Simulation summary

BeAl2S4 (Pnma) by r2SCANh -> formation enthalpy -1.2 eV atom⁻¹
CrSnOsO6 (P42nm, tetragonal) by r2SCAN -> formation enthalpy -1.7 eV atom⁻¹
Zn2TcO4 (C2221, orthorhombic) by r2SCAN -> formation enthalpy -1.6 eV atom⁻¹
FeAsO4 (P21/c, monoclinic) by r2SCAN+U -> rigidity modulus 126 GPa, Young's modulus of elasticity 317 GPa